First-principles data

La3RuBi [P63/mmc]
functional: r2SCAN+rVV10
La 5d electron count per atom (filled states): 2.2
occupied La 5d band centre relative to EF: -2.12 eV
La 4f electron count per atom (filled states): 0.2
occupied La 4f band centre relative to EF: -1.84 eV
Ru 4d electron count per atom (filled states): 7.2
occupied Ru 4d band centre relative to EF: -2.56 eV

La2Ca4As3O2 [I4/mmm]
functional: r2SCAN
As 4p electron count per atom (filled states): 4.5
occupied As 4p band centre relative to EF: -2.82 eV
O 2p electron count per atom (filled states): 5.2
occupied O 2p band centre relative to EF: -5.12 eV

AcBS3 [Pna2_1]
functional: r2SCAN
Ac 6d electron count per atom (filled states): 1.7
Ac 5f electron count per atom (filled states): 0.4
centroid of the occupied Ac 5f PDOS (E_VBM = 0): -2.58 eV
B 2p electron count per atom (filled states): 2.3
S 3p electron count per atom (filled states): 4.5
centroid of the occupied S 3p PDOS (E_VBM = 0): -2.01 eV

Ba2GdB2O6Cl [P2_1/m]
functional: r2SCAN
Ba 5p electron count per atom (filled states): 5.9
centroid of the occupied Ba 5p PDOS (E_VBM = 0): -10.85 eV
Gd 5d electron count per atom (filled states): 1.2
centroid of the occupied Gd 5d PDOS (E_VBM = 0): -3.21 eV
Gd 4f electron count per atom (filled states): 7.1
centroid of the occupied Gd 4f PDOS (E_VBM = 0): -2.17 eV

CuC5O2N2H3Br [Pmc2_1]
functional: r2SCAN+rVV10
Cu 3d electron count per atom (filled states): 9.3
occupied Cu 3d band centre relative to EF: -2.69 eV
C 2p electron count per atom (filled states): 2.2
occupied C 2p band centre relative to EF: -6.54 eV
O 2p electron count per atom (filled states): 4.7
occupied O 2p band centre relative to EF: -4.49 eV

AlBa2Ge3 [Fmmm]
functional: r2SCAN
Ba 5p electron count per atom (filled states): 6.0
occupied Ba 5p band centre relative to EF: -13.85 eV
Al 3p electron count per atom (filled states): 2.4
occupied Al 3p band centre relative to EF: -3.47 eV
Ge 4s electron count per atom (filled states): 1.4
occupied Ge 4s band centre relative to EF: -8.89 eV

Os4Ho3Ge13 [Pm-3n]
functional: r2SCAN
Ho 5d electron count per atom (filled states): 2.1
occupied Ho 5d band centre relative to EF: -3.21 eV
Os 5d electron count per atom (filled states): 7.2
occupied Os 5d band centre relative to EF: -2.83 eV
Ge 4s electron count per atom (filled states): 1.4
occupied Ge 4s band centre relative to EF: -8.54 eV

VNaCs2Cl6 [Fm-3m]
functional: r2SCAN+U+rVV10
Cs 5p electron count per atom (filled states): 6.0
centroid of the occupied Cs 5p PDOS (E_VBM = 0): -6.55 eV
V 3d electron count per atom (filled states): 3.4
centroid of the occupied V 3d PDOS (E_VBM = 0): -1.87 eV
Cl 3p electron count per atom (filled states): 5.6
centroid of the occupied Cl 3p PDOS (E_VBM = 0): -2.11 eV

ScYCs2Se4 [P-3m1]
functional: r2SCAN+rVV10
Cs 5p electron count per atom (filled states): 6.0
centroid of the occupied Cs 5p PDOS (E_VBM = 0): -8.44 eV
Y 4d electron count per atom (filled states): 1.8
Sc 3d electron count per atom (filled states): 1.5
Se 4p electron count per atom (filled states): 4.9
centroid of the occupied Se 4p PDOS (E_VBM = 0): -1.61 eV

IrAlBiO6 [P-31c]
functional: r2SCAN
Ir 5d electron count per atom (filled states): 6.1
centroid of the occupied Ir 5d PDOS (E_VBM = 0): -5.15 eV
O 2p electron count per atom (filled states): 4.9
centroid of the occupied O 2p PDOS (E_VBM = 0): -3.75 eV

CaIrZnIn [Cmc21]
functional: r2SCAN
Ir 5d electron count per atom (filled states): 8.5
occupied Ir 5d band centre relative to EF: -2.18 eV
Zn 3d electron count per atom (filled states): 10
occupied Zn 3d band centre relative to EF: -7.13 eV
In 5s electron count per atom (filled states): 1.5
occupied In 5s band centre relative to EF: -5.86 eV

CdDy2S4 [Fd-3m]
functional: r2SCAN+rVV10
Dy 5d electron count per atom (filled states): 1.8
Cd 4d electron count per atom (filled states): 10
centroid of the occupied Cd 4d PDOS (E_VBM = 0): -7.54 eV
S 3p electron count per atom (filled states): 4.9
centroid of the occupied S 3p PDOS (E_VBM = 0): -1.72 eV